When cobalt incorporated on the zirconium sublattice in monoclinic zirconium(IV) oxide is calculated with r2SCAN, the unpaired electron count at charge +3 is 0.0, the unpaired electron count at charge +2 is 1, the unpaired electron count at charge +1 is 2, the unpaired electron count at charge -1 is 4, the unpaired electron count at charge -2 is 3 and the unpaired electron count at charge -3 is 2.

We ran r2SCAN on aluminum incorporated on the tantalum sublattice in B-ditantalum pentoxide and found that its unpaired electron count at charge 0 is 0.0, its unpaired electron count at charge -1 is 1, its unpaired electron count at charge -2 is 0.0 and its Al local moment for q = -1 (PAW sphere) is -0.01 μB.

When arsenic incorporated on the nitrogen sublattice in ordered Ga0.125Al0.875N (Cm) (an ordered alloy, on the 2a site with 3 Al + 1 Ga neighbours at a mean 1.91 Å) is calculated with r2SCAN (remark: the spin is unsure), the unpaired electron count at charge +6 is 0.0, the unpaired electron count at charge +2 is 2, the unpaired electron count at charge +1 is 1, the unpaired electron count at charge 0 is 0.0 and the As local moment for q = +2 (PAW sphere) is 0.54 μB.

When chromium incorporated on the hafnium sublattice in ordered Hf0.5Zr0.5O2 (P21) (an ordered alloy) is calculated with r2SCAN, the unpaired electron count at charge +2 is 0.0, the unpaired electron count at charge +1 is 1, the unpaired electron count at charge 0 is 2, the unpaired electron count at charge -1 is 3, the unpaired electron count at charge -2 is 4 and the Cr local moment for q = +1 (PAW sphere) is 1.13 μB.

When boron incorporated on the oxygen sublattice in rutile (titanium(IV) oxide) is calculated with r2SCAN, the unpaired electron count at charge +5 is 0.0 and the unpaired electron count at charge +4 is 1.

When interstitial argon in wurtzite aluminium nitride (P63mc) is calculated with r2SCAN (remark: the spin is unsure; a lower state may be missing), the unpaired electron count at charge +2 is 0.0, the unpaired electron count at charge +1 is 1, the unpaired electron count at charge 0 is 0.0 and the Ar local moment for q = +1 (PAW sphere) is 0.12 μB.

When interstitial phosphorus in trigonal lithium metaniobate is calculated with r2SCAN (remark: a lower state may be missing), the unpaired electron count at charge +5 is 0.0, the unpaired electron count at charge +3 is 0.0 and the unpaired electron count at charge +2 is 1.

When Ru on Hf's site in monoclinic HfO2 (P21/c) is calculated with r2SCAN (remark: the spin is unsure), the unpaired electron count at charge +3 is 1, the unpaired electron count at charge +2 is 2, the unpaired electron count at charge +1 is 3, the unpaired electron count at charge 0 is 2, the unpaired electron count at charge -1 is 1 and the unpaired electron count at charge -2 is 0.0.

We ran r2SCAN+rVV10 on silicon incorporated on the tellurium sublattice in zinc telluride (F-43m) (remark: the spin is unsure) and found that its unpaired electron count at charge -1 is 1, its unpaired electron count at charge -2 is 0.0 and its Si local moment for q = -1 (PAW sphere) is 0.14 μB.

We ran r2SCAN on Y on Zr's site in ZrSiO4 (I41/amd) and found that its unpaired electron count at charge 0 is 1 and its unpaired electron count at charge -1 is 0.0.

When interstitial molybdenum in 4H-carborundum is calculated with r2SCAN (remark: the spin is unsure; a lower state may be missing), the unpaired electron count at charge +4 is 0.0, the unpaired electron count at charge +1 is 1, the unpaired electron count at charge 0 is 0.0 and the Mo local moment for q = +1 (PAW sphere) is 0.62 μB.

We ran r2SCAN on interstitial cobalt in alpha-aluminium trifluoride (remark: a lower state may be missing; the guest may have taken a host atom's site) and found that its unpaired electron count at charge +3 is 4 and its Co local moment for q = +3 (PAW sphere) is 3.22 μB.

When carbon incorporated on the cadmium sublattice in hexagonal cadmium monosulfide is calculated with r2SCAN+rVV10, the unpaired electron count at charge +2 is 0.0, the unpaired electron count at charge +1 is 1, the unpaired electron count at charge 0 is 0.0 and the C local moment for q = +1 (PAW sphere) is 0.38 μB.

When interstitial oxygen in hexagonal boron nitride is calculated with r2SCAN+rVV10 (remark: the spin is unsure; a lower state may be missing), the unpaired electron count at charge 0 is 0.0, the unpaired electron count at charge -1 is 1, the unpaired electron count at charge -2 is 0.0 and the O local moment for q = -1 (PAW sphere) is 0.48 μB.

When interstitial titanium in hexagonal lanthanum sesquioxide is calculated with r2SCAN (remark: the spin is unsure; a lower state may be missing), the unpaired electron count at charge +4 is 0.0, the unpaired electron count at charge +2 is 2, the unpaired electron count at charge +1 is 3 and the unpaired electron count at charge 0 is 2.

We ran r2SCAN on interstitial iron in α-gallium mononitride (remark: a lower state may be missing) and found that its unpaired electron count at charge +3 is 5, its unpaired electron count at charge +2 is 4, its unpaired electron count at charge +1 is 3, its unpaired electron count at charge 0 is 2, its Fe local moment for q = +3 (PAW sphere) is 3.59 μB and its Fe local moment for q = +2 (PAW sphere) is 3.16 μB.

When interstitial F in YAl3N4 (Cm) (an ordered alloy) is calculated with r2SCAN (remark: the spin is unsure; a lower state may be missing), the unpaired electron count at charge -1 is 0.0.

We ran r2SCAN on substitutional niobium in diamond-cubic germanium (remark: the spin is unsure) and found that its unpaired electron count at charge +1 is 0.0, its unpaired electron count at charge 0 is 1, its unpaired electron count at charge -1 is 2, its Nb local moment for q = 0 (PAW sphere) is 0.55 μB and its Nb local moment for q = -1 (PAW sphere) is 1.03 μB.

When Al on Pb's site in tetragonal PbTiO3 (P4mm) is calculated with r2SCAN, the unpaired electron count at charge +1 is 0.0 and the unpaired electron count at charge 0 is 1.

When Na on Y's site in rhombohedral YOF (R-3m) is calculated with r2SCAN (remark: the spin is unsure), the unpaired electron count at charge 0 is 0.0, the unpaired electron count at charge -1 is 1, the unpaired electron count at charge -2 is 0.0 and the Na local moment for q = -1 (PAW sphere) is 0.00 μB.

When interstitial tungsten in sapphire (aluminum(III) oxide) is calculated with r2SCAN (remark: the spin is unsure; a lower state may be missing), the unpaired electron count at charge +6 is 0.0, the unpaired electron count at charge +2 is 2, the unpaired electron count at charge +1 is 1, the unpaired electron count at charge 0 is 0.0, the unpaired electron count at charge -2 is 0.0 and the W local moment for q = +2 (PAW sphere) is 1.66 μB.

We ran r2SCAN on rhenium incorporated on the indium sublattice in IGZO (R3m) (remark: the spin is unsure) and found that its unpaired electron count at charge +4 is 0.0, its unpaired electron count at charge +3 is 1, its unpaired electron count at charge +2 is 2, its unpaired electron count at charge +1 is 3, its Re local moment for q = +3 (PAW sphere) is 0.81 μB and its Re local moment for q = +2 (PAW sphere) is 1.68 μB.

When Ga on Ta's site in ferroelectric LiTaO3 (R3c) is calculated with r2SCAN, the unpaired electron count at charge +4 is 0.0, the unpaired electron count at charge +3 is 1, the unpaired electron count at charge -2 is 0.0 and the Ga local moment for q = +3 (PAW sphere) is 0.00 μB.

We ran r2SCAN+rVV10 on interstitial platinum in zinc blende indium monoarsenide (F-43m) (remark: the spin is unsure; a lower state may be missing) and found that its unpaired electron count at charge +1 is 1, its unpaired electron count at charge 0 is 0.0 and its Pt local moment for q = +1 (PAW sphere) is 0.19 μB.

We ran r2SCAN+rVV10 on Mn on Al's site in AlSb (F-43m) and found that its unpaired electron count at charge 0 is 4, its unpaired electron count at charge -1 is 5, its Mn local moment for q = 0 (PAW sphere) is 4.15 μB and its Mn local moment for q = -1 (PAW sphere) is 4.26 μB.

We ran r2SCAN on interstitial iron in corundum-type gallium sesquioxide (remark: a lower state may be missing) and found that its unpaired electron count at charge +4 is 2, its unpaired electron count at charge +3 is 1, its unpaired electron count at charge +1 is 3, its Fe local moment for q = +4 (PAW sphere) is 1.80 μB, its Fe local moment for q = +3 (PAW sphere) is 0.98 μB and its Fe local moment for q = +1 (PAW sphere) is 2.86 μB.

When interstitial tungsten in cubic yttrium sesquioxide is calculated with r2SCAN (remark: the spin is unsure; a lower state may be missing), the unpaired electron count at charge 0 is 0.0, the W local moment for q = +5 (PAW sphere) is 0.71 μB, the W local moment for q = +4 (PAW sphere) is 1.41 μB, the W local moment for q = +3 (PAW sphere) is 2.20 μB, the W local moment for q = +2 (PAW sphere) is 1.48 μB and the W local moment for q = +1 (PAW sphere) is 0.70 μB.

When interstitial ruthenium in gamma-indium(II) selenide is calculated with r2SCAN+rVV10 (remark: the spin is unsure; a lower state may be missing), the unpaired electron count at charge +1 is 1, the unpaired electron count at charge 0 is 0.0, the unpaired electron count at charge -1 is 1, the Ru local moment for q = +1 (PAW sphere) is 0.81 μB and the Ru local moment for q = -1 (PAW sphere) is 0.65 μB.

We ran r2SCAN on phosphorus incorporated on the oxygen sublattice in disilicon dinitride oxide (Cmc21) and found that its unpaired electron count at charge +3 is 0.0, its unpaired electron count at charge +2 is 1, its unpaired electron count at charge +1 is 0.0, its unpaired electron count at charge 0 is 1, its unpaired electron count at charge -1 is 0.0 and its P local moment for q = +2 (PAW sphere) is 0.39 μB.

We ran r2SCAN+rVV10 on Rh on In's site in zinc-blende InP (F-43m) (remark: the spin is unsure) and found that its unpaired electron count at charge +2 is 0.0, its unpaired electron count at charge +1 is 1 and its Rh local moment for q = +1 (PAW sphere) is 0.39 μB.

When zinc incorporated on the boron sublattice in Al7BN8 (Cm) (an ordered alloy) is calculated with r2SCAN, the unpaired electron count at charge 0 is 1 and the unpaired electron count at charge -1 is 0.0.

We ran r2SCAN on Ru on Ta's site in Ta3N5 (Cmcm) (on the 8f site with 6 N neighbours at a mean 2.09 Å) (remark: the spin is unsure) and found that its unpaired electron count at charge +3 is 2, its unpaired electron count at charge 0 is 3, its unpaired electron count at charge -1 is 2, its unpaired electron count at charge -2 is 1, its unpaired electron count at charge -3 is 0.0 and its Ru local moment for q = +3 (PAW sphere) is 1.41 μB.